FeMn2Ni2Pt in P4mm
functional: MACE-MPA-0 (machine-learned potential)
bulk modulus K: 158 GPa